Calculated properties

crystal & system & functional & remark & result \\
\hline
ScHCl homobilayer & - & r2SCAN+rVV10 & this method failed a lab check: normal stiffness & interlayer normal stiffness 51.3 GPa/nm \\
Ti2Cu3 contact to c-BN(110) & - & r²SCAN & - & interface energy per unit area 2.35 J m⁻² \\
P21 HfZrO4(001) on Fm-3m Cu(100) & - & r2SCAN+rVV10 & carriers leaked into the film; this method missed its lab check & out-of-plane optical permittivity ε_∞,⊥ of the film 4.79 \\
substitutional B impurity (Al or Ga site) at the Al0.25Ga0.75As/GaAs(001) interface & impurity sheet density 1.56×10¹⁴ cm⁻² & HSE06 & - & E(solute at interface) − E(solute in bulk GaAs) -0.02 eV; E(solute at interface) − E(solute in bulk Al0.25Ga0.75As) 0.00 eV; impurity transfer energy from bulk GaAs to bulk Al0.25Ga0.75As -0.02 eV; shift of the VBO and CBO (Al0.25Ga0.75As − GaAs) 0.00 eV \\
P-3m1 AgScSe2(10-12) on Pnma Sr2Ge(010) & - & r2SCAN+rVV10 & - & work of separation 1.39 J m⁻²; shortest interfacial contact distance 2.49 angstrom; interface dipole 1.64 eV \\
CaAg(001) on top of AlP(110) & - & r2SCAN+rVV10 & this method failed a lab check: work of separation & work of separation 1.66 J m⁻² \\
ScGa3 contact to GaN(000-1) & - & r²SCAN & - & interface energy per unit area 0.42 J m⁻² \\
trigonal Si3N4(10-10)/SiC2N4(110) junction & - & r2SCAN+rVV10 with HSE06 band edges & - & VBM of Si3N4 relative to SiC2N4 -0.24 eV; CBM of Si3N4 relative to SiC2N4 0.34 eV \\